HSE06 hybrid DFT gives Y$_3$AlO$_6$ [No. 148] a calculated minimum direct band gap of 6.37 eV.
r2SCAN meta-GGA gives CeTe$_3$O$_8$ [No. 206] a formation enthalpy of -1.70 eV atom⁻¹.